Relaxed structures from a DFT study of SiH3(NMe2) adsorbed on bare tetragonal W2N(001), of the β-Mo2N type

They can include metastable forms and reference structures, such as a clean host or a free molecule. Learned potentials proposed many of the starting structures, and made any amorphous part.

A slab (C2H9N33SiW64), relaxed in r2SCAN+rVV10 with the first 48 atoms held:
109
Lattice="12.1025 0 0 0 12.1025 0 0 0 27" pbc="T T F"
W 3.026 0 5
W 9.077 0 5
W 0 3.026 5
W 6.051 3.026 5
W 3.026 6.051 5
W 9.077 6.051 5
W 0 9.077 5
W 6.051 9.077 5
N 4.538 1.513 5.143
N 10.59 1.513 5.143
N 1.513 4.538 5.143
N 7.564 4.538 5.143
N 4.538 7.564 5.143
N 10.59 7.564 5.143
N 1.513 10.59 5.143
N 7.564 10.59 5.143
W 0 0 5.286
W 6.051 0 5.286
W 3.026 3.026 5.286
W 9.077 3.026 5.286
W 0 6.051 5.286
W 6.051 6.051 5.286
W 3.026 9.077 5.286
W 9.077 9.077 5.286
W 1.513 1.513 6.96
W 7.564 1.513 6.96
W 4.538 4.538 6.96
W 10.59 4.538 6.96
W 1.513 7.564 6.96
W 7.564 7.564 6.96
W 4.538 10.59 6.96
W 10.59 10.59 6.96
N 3.026 0 7.103
N 9.077 0 7.103
N 0 3.026 7.103
N 6.051 3.026 7.103
N 3.026 6.051 7.103
N 9.077 6.051 7.103
N 0 9.077 7.103
N 6.051 9.077 7.103
W 4.538 1.513 7.246
W 10.59 1.513 7.246
W 1.513 4.538 7.246
W 7.564 4.538 7.246
W 4.538 7.564 7.246
W 10.59 7.564 7.246
W 1.513 10.59 7.246
W 7.564 10.59 7.246
W 6.062 6.053 9.036
W 6.053 0 9.144
W 12.099 0.005 9.14
N 1.523 1.526 9.088
N 7.563 1.517 9.078
W 9.089 3.018 9.148
N 10.589 4.542 9.077
N 4.557 4.557 9.065
W 12.098 6.06 9.149
N 7.553 7.549 9.052
N 1.513 7.565 9.073
W 3.012 9.085 9.133
N 4.535 10.587 9.074
N 10.574 10.578 9.083
W 3.045 3.042 9.162
W 9.04 9.052 9.162
W 9.084 0.006 9.341
W 6.032 3.009 9.338
W 12.094 3.015 9.346
W 2.997 6.014 9.339
W 0.002 9.082 9.34
W 6.095 9.123 9.328
W 3.021 12.1 9.341
W 9.098 6.066 9.358
W 4.539 1.493 10.986
W 10.591 1.505 10.981
W 1.491 4.539 10.983
W 7.54 4.517 10.956
W 4.576 7.578 11.008
W 10.618 7.562 10.991
W 1.509 10.591 10.975
W 7.568 10.621 10.996
W 1.493 1.486 11.09
W 7.564 1.524 11.079
W 4.429 4.434 11.091
W 10.578 4.538 11.08
N 6.057 5.941 11.117
W 1.524 7.548 11.074
W 4.55 10.59 11.073
W 10.641 10.63 11.084
W 7.616 7.714 11.16
N 2.99 9.113 11.31
N 9.166 9.164 11.344
N 0.007 0.015 11.391
N 6.054 0.006 11.359
N 2.957 2.958 11.398
N 9.101 3.003 11.363
N 0 6.045 11.368
H 4.445 7.513 12.822
H 7.845 7.481 12.942
H 7.219 4.525 13.069
Si 6.094 7.67 13.161
H 4.675 4.684 13.266
C 7.237 5.225 13.98
H 8.182 5.759 13.963
N 6.106 6.092 14.013
C 4.891 5.36 14.166
H 5.97 8.726 14.2
H 4.022 6.003 14.279
H 7.223 4.513 14.811
H 4.945 4.652 14.999

A slab (C2H9N33SiW64), relaxed in r2SCAN+rVV10 with the first 48 atoms held:
109
Lattice="12.1025 0 0 0 12.1025 0 0 0 27" pbc="T T F"
W 3.026 0 5
W 9.077 0 5
W 0 3.026 5
W 6.051 3.026 5
W 3.026 6.051 5
W 9.077 6.051 5
W 0 9.077 5
W 6.051 9.077 5
N 4.538 1.513 5.143
N 10.59 1.513 5.143
N 1.513 4.538 5.143
N 7.564 4.538 5.143
N 4.538 7.564 5.143
N 10.59 7.564 5.143
N 1.513 10.59 5.143
N 7.564 10.59 5.143
W 0 0 5.286
W 6.051 0 5.286
W 3.026 3.026 5.286
W 9.077 3.026 5.286
W 0 6.051 5.286
W 6.051 6.051 5.286
W 3.026 9.077 5.286
W 9.077 9.077 5.286
W 1.513 1.513 6.96
W 7.564 1.513 6.96
W 4.538 4.538 6.96
W 10.59 4.538 6.96
W 1.513 7.564 6.96
W 7.564 7.564 6.96
W 4.538 10.59 6.96
W 10.59 10.59 6.96
N 3.026 0 7.103
N 9.077 0 7.103
N 0 3.026 7.103
N 6.051 3.026 7.103
N 3.026 6.051 7.103
N 9.077 6.051 7.103
N 0 9.077 7.103
N 6.051 9.077 7.103
W 4.538 1.513 7.246
W 10.59 1.513 7.246
W 1.513 4.538 7.246
W 7.564 4.538 7.246
W 4.538 7.564 7.246
W 10.59 7.564 7.246
W 1.513 10.59 7.246
W 7.564 10.59 7.246
W 0.002 12.101 8.947
N 1.499 1.502 9.054
N 7.573 1.505 9.075
W 9.067 3.036 9.148
N 4.529 4.529 9.086
N 10.597 4.529 9.075
W 0.007 6.047 9.141
W 6.047 6.056 9.142
N 1.513 7.559 9.073
N 7.574 7.573 9.086
W 3.04 9.063 9.12
N 4.543 10.589 9.073
N 10.6 10.604 9.054
W 6.056 12.096 9.141
W 3.003 3.008 9.165
W 9.095 9.1 9.165
W 3.031 0.024 9.343
W 6.054 3.027 9.339
W 9.076 6.048 9.338
W 3.036 6.058 9.349
W 6.045 9.066 9.349
W 12.079 9.071 9.343
W 0.035 3.041 9.366
W 9.062 12.068 9.366
N 12.055 0.047 11.01
W 4.579 1.512 10.985
W 10.6 1.503 10.98
W 7.556 4.547 10.989
W 1.515 4.581 10.986
W 10.591 7.523 10.985
W 4.533 7.57 10.993
W 1.465 10.638 11.023
W 7.522 10.587 10.985
W 7.559 1.532 11.075
W 1.664 1.555 11.129
W 4.567 4.543 11.086
W 10.571 4.544 11.075
W 7.561 7.535 11.086
W 1.528 7.588 11.074
W 10.548 10.439 11.129
W 4.515 10.576 11.074
N 3.085 3.084 11.4
N 9.051 3.052 11.363
N 0.005 6.056 11.362
N 6.044 6.058 11.377
N 9.018 9.018 11.4
N 3.021 9.081 11.353
N 6.046 12.097 11.362
H 1.318 1.175 12.904
H 10.928 10.784 12.904
Si 0.258 11.845 12.993
N 10.962 1.141 13.168
H 0.173 2.796 13.438
H 9.307 11.928 13.439
C 9.781 0.67 13.933
C 11.434 2.321 13.933
H 9.056 1.486 14.018
H 10.617 3.045 14.019
H 0.422 11.68 14.486
H 10.083 0.369 14.944
H 11.734 2.019 14.944

A slab (C2H9N33SiW64), relaxed in r2SCAN+rVV10 with the first 48 atoms held:
109
Lattice="12.1025 0 0 0 12.1025 0 0 0 27" pbc="T T F"
W 3.026 0 5
W 9.077 0 5
W 0 3.026 5
W 6.051 3.026 5
W 3.026 6.051 5
W 9.077 6.051 5
W 0 9.077 5
W 6.051 9.077 5
N 4.538 1.513 5.143
N 10.59 1.513 5.143
N 1.513 4.538 5.143
N 7.564 4.538 5.143
N 4.538 7.564 5.143
N 10.59 7.564 5.143
N 1.513 10.59 5.143
N 7.564 10.59 5.143
W 0 0 5.286
W 6.051 0 5.286
W 3.026 3.026 5.286
W 9.077 3.026 5.286
W 0 6.051 5.286
W 6.051 6.051 5.286
W 3.026 9.077 5.286
W 9.077 9.077 5.286
W 1.513 1.513 6.96
W 7.564 1.513 6.96
W 4.538 4.538 6.96
W 10.59 4.538 6.96
W 1.513 7.564 6.96
W 7.564 7.564 6.96
W 4.538 10.59 6.96
W 10.59 10.59 6.96
N 3.026 0 7.103
N 9.077 0 7.103
N 0 3.026 7.103
N 6.051 3.026 7.103
N 3.026 6.051 7.103
N 9.077 6.051 7.103
N 0 9.077 7.103
N 6.051 9.077 7.103
W 4.538 1.513 7.246
W 10.59 1.513 7.246
W 1.513 4.538 7.246
W 7.564 4.538 7.246
W 4.538 7.564 7.246
W 10.59 7.564 7.246
W 1.513 10.59 7.246
W 7.564 10.59 7.246
W 12.099 0.009 8.92
N 1.498 1.491 9.081
N 7.564 1.51 9.076
W 9.05 3.052 9.135
N 4.527 4.521 9.084
N 10.593 4.542 9.078
W 6.057 6.044 9.136
N 1.517 7.571 9.066
N 7.577 7.573 9.087
W 3.063 9.037 9.081
N 4.532 10.582 9.069
N 10.608 10.606 9.08
W 6.046 -0.001 9.15
W 2.991 2.99 9.188
W 0.012 6.057 9.155
W 9.107 9.111 9.189
W 3.105 0.073 9.34
W 6.031 3.013 9.344
W 0.043 3.08 9.347
W 3.011 6.025 9.34
W 9.084 6.069 9.342
W 6.073 9.085 9.339
W 9.041 12.059 9.347
W 12.036 9.039 9.352
W 10.543 1.559 10.874
N 11.987 0.073 10.951
W 4.541 1.522 11.024
W 1.511 4.544 11.016
W 7.547 4.552 10.966
W 4.55 7.551 10.96
W 10.578 7.556 11.008
W 1.556 10.537 10.98
W 7.564 10.589 11.016
W 7.577 1.523 11.075
W 10.578 4.533 11.077
W 4.56 4.575 11.086
W 1.489 7.551 11.066
W 7.552 7.557 11.089
W 4.579 10.611 11.071
W 1.58 1.508 11.165
N 3.099 9.013 11.236
W 10.555 10.575 11.161
N 6.065 0.019 11.364
N 3.072 3.082 11.396
N 9.041 3.065 11.368
N 12.09 6.044 11.372
N 6.069 6.052 11.381
N 9.047 9.043 11.425
H 1.427 10.15 12.722
H 0.824 1.407 12.89
Si 0.964 11.795 13.015
H 10.51 1.145 13.288
N 11.272 11.253 13.302
C 10.481 0.238 13.913
H 11.839 9.29 13.85
H 9.435 12.043 14.012
C 11.24 10.11 14.247
H 10.207 9.767 14.354
H 1.474 11.791 14.42
H 10.888 0.514 14.895
H 11.621 10.397 15.233

A slab (C2H9N33SiW64), relaxed in r2SCAN+rVV10 with the first 48 atoms held:
109
Lattice="12.1025 0 0 0 12.1025 0 0 0 27" pbc="T T F"
W 3.026 0 5
W 9.077 0 5
W 0 3.026 5
W 6.051 3.026 5
W 3.026 6.051 5
W 9.077 6.051 5
W 0 9.077 5
W 6.051 9.077 5
N 4.538 1.513 5.143
N 10.59 1.513 5.143
N 1.513 4.538 5.143
N 7.564 4.538 5.143
N 4.538 7.564 5.143
N 10.59 7.564 5.143
N 1.513 10.59 5.143
N 7.564 10.59 5.143
W 0 0 5.286
W 6.051 0 5.286
W 3.026 3.026 5.286
W 9.077 3.026 5.286
W 0 6.051 5.286
W 6.051 6.051 5.286
W 3.026 9.077 5.286
W 9.077 9.077 5.286
W 1.513 1.513 6.96
W 7.564 1.513 6.96
W 4.538 4.538 6.96
W 10.59 4.538 6.96
W 1.513 7.564 6.96
W 7.564 7.564 6.96
W 4.538 10.59 6.96
W 10.59 10.59 6.96
N 3.026 0 7.103
N 9.077 0 7.103
N 0 3.026 7.103
N 6.051 3.026 7.103
N 3.026 6.051 7.103
N 9.077 6.051 7.103
N 0 9.077 7.103
N 6.051 9.077 7.103
W 4.538 1.513 7.246
W 10.59 1.513 7.246
W 1.513 4.538 7.246
W 7.564 4.538 7.246
W 4.538 7.564 7.246
W 10.59 7.564 7.246
W 1.513 10.59 7.246
W 7.564 10.59 7.246
W 9.076 9.066 9.035
W 6.043 0.013 9.133
N 1.5 1.502 9.088
N 7.563 1.512 9.073
W 3.021 3.029 9.14
W 9.068 3.03 9.149
N 10.586 4.539 9.077
N 4.55 4.555 9.083
W 0.008 6.04 9.148
N 1.509 7.566 9.078
N 7.579 7.575 9.052
W 3.026 9.076 9.145
N 4.542 10.593 9.074
N 10.571 10.572 9.064
W 6.077 6.088 9.163
W 12.086 12.083 9.162
W 3.028 0.004 9.341
W 9.115 0.029 9.34
W 0.01 3.034 9.346
W 6.046 3.024 9.34
W 3.02 6.045 9.341
W 6.004 9.033 9.328
W 0.016 9.096 9.338
W 9.062 6.03 9.358
W 4.537 1.517 10.975
W 10.59 1.535 10.983
W 1.521 4.537 10.981
W 7.566 4.511 10.992
W 4.508 7.56 10.997
W 10.611 7.587 10.955
W 1.533 10.589 10.986
W 7.549 10.553 11.008
W 1.54 1.533 11.09
W 7.58 1.502 11.074
W 4.499 4.488 11.084
W 10.59 4.551 11.08
W 1.502 7.564 11.079
N 9.188 9.071 11.117
W 4.538 10.578 11.073
W 10.694 10.699 11.091
W 7.415 7.513 11.16
N 6.014 0.036 11.31
N 5.965 5.963 11.345
N 0.067 0.068 11.398
N 3.011 3.019 11.391
N 9.084 3.026 11.368
N 0.023 6.028 11.364
N 3.019 9.073 11.359
H 7.611 10.687 12.821
H 7.652 7.288 12.942
H 10.591 7.891 13.082
Si 7.459 9.039 13.161
H 10.473 10.428 13.251
H 9.358 6.955 14.001
C 9.898 7.897 13.997
N 9.038 9.034 14.012
C 9.779 10.246 14.145
H 6.401 9.156 14.2
H 9.145 11.124 14.229
H 10.613 7.923 14.826
H 10.477 10.204 14.987

A slab (C2H9N33SiW64), relaxed in r2SCAN+rVV10 with the first 48 atoms held:
109
Lattice="12.1025 0 0 0 12.1025 0 0 0 27" pbc="T T F"
W 3.026 0 5
W 9.077 0 5
W 0 3.026 5
W 6.051 3.026 5
W 3.026 6.051 5
W 9.077 6.051 5
W 0 9.077 5
W 6.051 9.077 5
N 4.538 1.513 5.143
N 10.59 1.513 5.143
N 1.513 4.538 5.143
N 7.564 4.538 5.143
N 4.538 7.564 5.143
N 10.59 7.564 5.143
N 1.513 10.59 5.143
N 7.564 10.59 5.143
W 0 0 5.286
W 6.051 0 5.286
W 3.026 3.026 5.286
W 9.077 3.026 5.286
W 0 6.051 5.286
W 6.051 6.051 5.286
W 3.026 9.077 5.286
W 9.077 9.077 5.286
W 1.513 1.513 6.96
W 7.564 1.513 6.96
W 4.538 4.538 6.96
W 10.59 4.538 6.96
W 1.513 7.564 6.96
W 7.564 7.564 6.96
W 4.538 10.59 6.96
W 10.59 10.59 6.96
N 3.026 0 7.103
N 9.077 0 7.103
N 0 3.026 7.103
N 6.051 3.026 7.103
N 3.026 6.051 7.103
N 9.077 6.051 7.103
N 0 9.077 7.103
N 6.051 9.077 7.103
W 4.538 1.513 7.246
W 10.59 1.513 7.246
W 1.513 4.538 7.246
W 7.564 4.538 7.246
W 4.538 7.564 7.246
W 10.59 7.564 7.246
W 1.513 10.59 7.246
W 7.564 10.59 7.246
N 7.542 1.514 9.036
W 0.008 12.097 9.025
W 6.06 0.011 9.083
N 1.499 1.507 9.066
N 4.525 4.534 9.08
N 10.578 4.525 9.078
W 6.039 6.048 9.131
W 0.005 6.051 9.138
N 1.521 7.564 9.076
N 7.575 7.574 9.078
W 3.038 9.081 9.149
N 4.556 10.597 9.069
N 10.605 10.609 9.077
W 3.007 3.022 9.152
W 9.037 3.008 9.158
W 9.125 9.094 9.173
W 9.075 0.024 9.303
W 0.051 3.079 9.328
W 6.059 3.054 9.342
W 9.085 6.057 9.327
W 0.004 9.046 9.341
W 6.002 9.027 9.327
W 3.015 12.09 9.325
W 3.028 6.053 9.353
W 4.544 1.483 10.96
W 10.645 1.463 11.029
W 1.502 4.541 10.982
W 7.553 4.597 10.98
W 10.602 7.507 10.979
W 4.553 7.561 10.979
W 1.492 10.631 10.954
W 7.515 10.624 11.041
W 1.649 1.588 11.076
W 7.672 1.57 11.141
W 4.568 4.516 11.082
W 10.62 4.57 11.073
W 7.544 7.523 11.075
W 1.506 7.575 11.076
W 4.415 10.516 11.072
N 0.066 12.095 11.13
N 5.975 0.017 11.2
W 10.439 10.481 11.193
N 9.086 3.149 11.318
N 3.071 3.083 11.407
N 0.035 6.046 11.394
N 6.014 6.06 11.385
N 9.043 8.924 11.354
N 2.982 9.03 11.405
Si 9.068 0.013 12.415
H 10.724 1.426 12.771
H 11.013 10.137 12.818
H 7.462 10.581 12.779
N 8.015 1.152 13.411
H 6.35 11.957 13.627
H 9.495 2.639 13.72
C 6.835 0.669 14.152
C 8.603 2.251 14.198
H 6.128 1.499 14.258
H 7.864 3.056 14.282
H 7.132 0.328 15.15
H 8.855 1.897 15.203

A slab (C2H9N33SiW64), relaxed in rev-vdW-DF2 with the first 48 atoms held:
109
Lattice="12.1522 0 0 0 12.1522 0 0 0 27.1107" pbc="T T F"
W 3.038 0 5.021
W 9.114 0 5.021
W 0 3.038 5.021
W 6.076 3.038 5.021
W 3.038 6.076 5.021
W 9.114 6.076 5.021
W 0 9.114 5.021
W 6.076 9.114 5.021
N 4.557 1.519 5.164
N 10.633 1.519 5.164
N 1.519 4.557 5.164
N 7.595 4.557 5.164
N 4.557 7.595 5.164
N 10.633 7.595 5.164
N 1.519 10.633 5.164
N 7.595 10.633 5.164
W 0 0 5.308
W 6.076 0 5.308
W 3.038 3.038 5.308
W 9.114 3.038 5.308
W 0 6.076 5.308
W 6.076 6.076 5.308
W 3.038 9.114 5.308
W 9.114 9.114 5.308
W 1.519 1.519 6.989
W 7.595 1.519 6.989
W 4.557 4.557 6.989
W 10.633 4.557 6.989
W 1.519 7.595 6.989
W 7.595 7.595 6.989
W 4.557 10.633 6.989
W 10.633 10.633 6.989
N 3.038 0 7.132
N 9.114 0 7.132
N 0 3.038 7.132
N 6.076 3.038 7.132
N 3.038 6.076 7.132
N 9.114 6.076 7.132
N 0 9.114 7.132
N 6.076 9.114 7.132
W 4.557 1.519 7.276
W 10.633 1.519 7.276
W 1.519 4.557 7.276
W 7.595 4.557 7.276
W 4.557 7.595 7.276
W 10.633 7.595 7.276
W 1.519 10.633 7.276
W 7.595 10.633 7.276
W -0.001 0.001 8.985
N 1.509 1.512 9.091
N 7.603 1.512 9.12
N 4.55 4.549 9.128
N 10.64 4.548 9.12
N 1.519 7.593 9.118
N 7.603 7.602 9.128
N 4.558 10.633 9.118
N 10.64 10.644 9.091
W 3.02 3.024 9.203
W 9.105 3.047 9.19
W 0.005 6.073 9.18
W 6.074 6.079 9.18
W 3.052 9.1 9.165
W 9.129 9.133 9.203
W 6.079 12.147 9.18
W 3.047 0.028 9.386
W 6.081 3.04 9.384
W 0.033 3.05 9.406
W 3.045 6.083 9.392
W 9.112 6.07 9.383
W 6.07 9.106 9.392
W 12.124 9.104 9.386
W 9.102 12.119 9.406
N 12.112 0.04 11.048
W 4.598 1.519 11.047
W 10.653 1.5 11.046
W 1.522 4.597 11.049
W 10.633 7.554 11.047
W 7.556 10.629 11.048
W 7.593 1.535 11.131
W 4.578 4.563 11.141
W 7.587 4.565 11.052
W 10.617 4.559 11.131
W 1.531 7.62 11.131
W 4.555 7.598 11.054
W 7.589 7.573 11.141
W 4.532 10.622 11.131
W 1.469 10.684 11.072
W 1.657 1.565 11.18
W 10.587 10.495 11.18
N 3.092 3.09 11.437
N 9.094 3.059 11.406
N 0.005 6.08 11.398
N 6.071 6.081 11.412
N 3.035 9.117 11.394
N 9.062 9.061 11.437
N 6.072 12.148 11.398
H 1.355 1.166 12.969
H 10.987 10.797 12.969
Si 0.284 11.868 13.095
N 11.031 1.121 13.245
H 0.204 2.783 13.514
H 9.37 11.947 13.515
C 9.846 0.647 14.012
C 11.506 2.306 14.012
H 9.113 1.467 14.094
H 10.685 3.038 14.095
H 0.447 11.705 14.598
H 10.149 0.346 15.032
H 11.807 2.003 15.032

A slab (C2H9N33SiW64), relaxed in vdW-DF2 with the first 48 atoms held:
109
Lattice="12.4571 0 0 0 12.4571 0 0 0 27.7911" pbc="T T F"
W 3.115 0 5.146
W 9.343 0 5.146
W 0 3.115 5.146
W 6.228 3.115 5.146
W 3.115 6.228 5.146
W 9.343 6.228 5.146
W 0 9.343 5.146
W 6.228 9.343 5.146
N 4.671 1.557 5.294
N 10.9 1.557 5.294
N 1.557 4.671 5.294
N 7.786 4.671 5.294
N 4.671 7.786 5.294
N 10.9 7.786 5.294
N 1.557 10.9 5.294
N 7.786 10.9 5.294
W 0 0 5.441
W 6.228 0 5.441
W 3.115 3.115 5.441
W 9.343 3.115 5.441
W 0 6.228 5.441
W 6.228 6.228 5.441
W 3.115 9.343 5.441
W 9.343 9.343 5.441
W 1.557 1.557 7.164
W 7.786 1.557 7.164
W 4.671 4.671 7.164
W 10.9 4.671 7.164
W 1.557 7.786 7.164
W 7.786 7.786 7.164
W 4.671 10.9 7.164
W 10.9 10.9 7.164
N 3.115 0 7.311
N 9.343 0 7.311
N 0 3.115 7.311
N 6.228 3.115 7.311
N 3.115 6.228 7.311
N 9.343 6.228 7.311
N 0 9.343 7.311
N 6.228 9.343 7.311
W 4.671 1.557 7.458
W 10.9 1.557 7.458
W 1.557 4.671 7.458
W 7.786 4.671 7.458
W 4.671 7.786 7.458
W 10.9 7.786 7.458
W 1.557 10.9 7.458
W 7.786 10.9 7.458
W 0.002 12.455 9.143
N 1.53 1.54 9.352
N 7.796 1.546 9.36
W 3.111 3.121 9.422
W 9.321 3.137 9.427
N 4.668 4.672 9.368
N 10.911 4.66 9.36
W 0.006 6.223 9.352
W 6.224 6.233 9.362
N 1.554 7.78 9.357
N 7.786 7.788 9.368
W 3.148 9.309 9.399
W 9.337 9.346 9.422
N 4.677 10.903 9.357
N 10.917 10.927 9.352
W 6.235 12.451 9.352
W 3.138 0.057 9.678
W 6.234 3.112 9.67
W 0.072 3.153 9.707
W 3.12 6.242 9.684
W 9.345 6.223 9.669
W 6.215 9.336 9.684
W 12.4 9.318 9.678
W 9.305 12.385 9.707
N 12.41 0.048 11.254
W 4.759 1.501 11.342
W 10.961 1.497 11.32
W 7.733 4.725 11.34
W 1.506 4.758 11.349
W 4.718 7.74 11.346
W 10.956 7.698 11.342
W 1.445 11.013 11.345
W 7.7 10.95 11.348
W 7.85 1.639 11.433
W 4.656 4.634 11.44
W 10.818 4.607 11.433
W 7.824 7.8 11.44
W 1.631 7.894 11.431
W 4.564 10.827 11.431
W 1.764 1.663 11.484
W 10.795 10.694 11.484
N 0.007 6.23 11.62
N 6.227 12.45 11.62
N 9.305 3.153 11.743
N 6.223 6.234 11.659
N 3.118 9.338 11.737
N 3.189 3.179 11.758
N 9.278 9.269 11.758
H 1.442 1.152 13.264
H 11.305 11.015 13.264
Si 0.342 12.115 13.499
N 11.388 1.069 13.619
H 0.249 2.751 13.921
H 9.707 12.207 13.922
C 10.183 0.595 14.405
C 11.863 2.274 14.405
H 9.463 1.414 14.478
H 11.043 2.993 14.479
H 0.519 11.938 14.986
H 10.486 0.305 15.418
H 12.153 1.972 15.418

A slab (C2H9N33SiW64), relaxed in rev-vdW-DF2 with the first 48 atoms held:
109
Lattice="12.1522 0 0 0 12.1522 0 0 0 27.1107" pbc="T T F"
W 3.038 0 5.021
W 9.114 0 5.021
W 0 3.038 5.021
W 6.076 3.038 5.021
W 3.038 6.076 5.021
W 9.114 6.076 5.021
W 0 9.114 5.021
W 6.076 9.114 5.021
N 4.557 1.519 5.164
N 10.633 1.519 5.164
N 1.519 4.557 5.164
N 7.595 4.557 5.164
N 4.557 7.595 5.164
N 10.633 7.595 5.164
N 1.519 10.633 5.164
N 7.595 10.633 5.164
W 0 0 5.308
W 6.076 0 5.308
W 3.038 3.038 5.308
W 9.114 3.038 5.308
W 0 6.076 5.308
W 6.076 6.076 5.308
W 3.038 9.114 5.308
W 9.114 9.114 5.308
W 1.519 1.519 6.989
W 7.595 1.519 6.989
W 4.557 4.557 6.989
W 10.633 4.557 6.989
W 1.519 7.595 6.989
W 7.595 7.595 6.989
W 4.557 10.633 6.989
W 10.633 10.633 6.989
N 3.038 0 7.132
N 9.114 0 7.132
N 0 3.038 7.132
N 6.076 3.038 7.132
N 3.038 6.076 7.132
N 9.114 6.076 7.132
N 0 9.114 7.132
N 6.076 9.114 7.132
W 4.557 1.519 7.276
W 10.633 1.519 7.276
W 1.519 4.557 7.276
W 7.595 4.557 7.276
W 4.557 7.595 7.276
W 10.633 7.595 7.276
W 1.519 10.633 7.276
W 7.595 10.633 7.276
N 1.505 1.51 9.114
N 7.582 1.529 9.074
N 10.624 4.544 9.117
N 4.548 4.557 9.123
N 1.523 7.591 9.121
N 7.605 7.608 9.119
N 4.571 10.642 9.116
N 10.636 10.638 9.083
W 12.14 12.118 9.137
W 6.092 0.026 9.171
W 3.024 3.034 9.187
W 9.084 3.023 9.181
W 6.072 6.081 9.18
W 12.151 6.07 9.183
W 3.045 9.116 9.186
W 9.165 9.139 9.192
W 9.104 0.015 9.339
W 0.044 3.082 9.37
W 6.069 3.052 9.386
W 3.041 6.077 9.394
W 9.123 6.085 9.373
W 0.016 9.092 9.386
W 6.032 9.07 9.369
W 3.026 12.14 9.374
W 4.537 1.507 11.036
W 1.515 4.556 11.041
W 7.597 4.592 11.04
W 4.566 7.596 11.041
W 10.629 7.56 11.043
W 1.524 10.655 11.034
W 10.651 1.501 11.091
W 1.609 1.573 11.131
W 4.581 4.536 11.137
W 10.675 4.611 11.127
W 7.565 7.537 11.129
W 1.515 7.605 11.133
W 4.476 10.582 11.127
W 7.579 10.632 11.1
W 7.632 1.51 11.195
W 10.564 10.612 11.242
N 5.988 0.008 11.307
N 9.106 3.13 11.324
N 9.109 9.004 11.344
N 0.076 12.144 11.259
N 3.058 3.082 11.438
N 0.036 6.083 11.434
N 6.042 6.073 11.428
N 3.019 9.079 11.437
Si 9.103 0.013 12.491
H 10.717 1.485 12.849
H 10.983 10.274 12.923
H 7.554 10.556 12.852
N 8.002 1.132 13.478
H 9.428 2.693 13.747
H 6.409 11.89 13.738
C 6.853 0.598 14.244
C 8.554 2.27 14.246
H 6.093 1.393 14.338
H 7.777 3.048 14.331
H 7.18 0.296 15.253
H 8.839 1.937 15.259

A slab (C2H9N33SiW64), relaxed in vdW-DF2 with the first 48 atoms held:
109
Lattice="12.4571 0 0 0 12.4571 0 0 0 27.7911" pbc="T T F"
W 3.115 0 5.146
W 9.343 0 5.146
W 0 3.115 5.146
W 6.228 3.115 5.146
W 3.115 6.228 5.146
W 9.343 6.228 5.146
W 0 9.343 5.146
W 6.228 9.343 5.146
N 4.671 1.557 5.294
N 10.9 1.557 5.294
N 1.557 4.671 5.294
N 7.786 4.671 5.294
N 4.671 7.786 5.294
N 10.9 7.786 5.294
N 1.557 10.9 5.294
N 7.786 10.9 5.294
W 0 0 5.441
W 6.228 0 5.441
W 3.115 3.115 5.441
W 9.343 3.115 5.441
W 0 6.228 5.441
W 6.228 6.228 5.441
W 3.115 9.343 5.441
W 9.343 9.343 5.441
W 1.557 1.557 7.164
W 7.786 1.557 7.164
W 4.671 4.671 7.164
W 10.9 4.671 7.164
W 1.557 7.786 7.164
W 7.786 7.786 7.164
W 4.671 10.9 7.164
W 10.9 10.9 7.164
N 3.115 0 7.311
N 9.343 0 7.311
N 0 3.115 7.311
N 6.228 3.115 7.311
N 3.115 6.228 7.311
N 9.343 6.228 7.311
N 0 9.343 7.311
N 6.228 9.343 7.311
W 4.671 1.557 7.458
W 10.9 1.557 7.458
W 1.557 4.671 7.458
W 7.786 4.671 7.458
W 4.671 7.786 7.458
W 10.9 7.786 7.458
W 1.557 10.9 7.458
W 7.786 10.9 7.458
W 0.023 0.004 9.213
N 7.75 1.548 9.346
W 6.221 12.452 9.251
N 1.536 1.549 9.355
W 3.103 3.125 9.405
W 9.311 3.111 9.44
N 4.658 4.673 9.359
N 10.892 4.654 9.361
W 0.014 6.241 9.377
W 6.208 6.219 9.361
N 1.564 7.787 9.355
N 7.793 7.797 9.355
W 3.119 9.341 9.404
W 9.377 9.331 9.447
N 4.693 10.909 9.357
N 10.926 10.93 9.421
W 9.361 0.039 9.616
W 9.354 6.234 9.639
W 3.108 12.45 9.649
W 0.086 3.196 9.661
W 6.26 3.157 9.668
W 3.115 6.233 9.688
W 6.149 9.272 9.655
W 12.447 9.316 9.673
W 4.732 1.489 11.283
W 1.518 4.698 11.344
W 7.733 4.771 11.33
W 10.953 7.687 11.328
W 4.715 7.76 11.34
W 1.504 10.987 11.288
N 0.104 0.026 11.397
N 6.155 0.01 11.436
W 11.048 1.461 11.376
W 1.79 1.705 11.433
W 4.691 4.616 11.434
W 10.906 4.69 11.421
W 1.558 7.83 11.429
W 7.78 7.755 11.418
W 4.454 10.745 11.43
W 7.674 10.987 11.371
W 8.009 1.71 11.492
W 10.648 10.697 11.564
N 9.368 3.31 11.696
N 0.045 6.214 11.714
N 6.178 6.245 11.698
N 9.293 9.125 11.719
N 3.206 3.199 11.782
N 3.03 9.262 11.783
Si 9.332 0.02 12.774
H 11.285 1.545 13.112
H 7.47 10.839 13.104
H 11.35 10.343 13.154
N 8.329 1.201 13.838
H 6.57 12.451 14.014
H 9.913 2.591 14.209
C 7.114 0.736 14.584
C 9.004 2.239 14.682
H 6.466 1.598 14.771
H 8.321 3.083 14.823
H 7.409 0.301 15.544
H 9.251 1.816 15.661
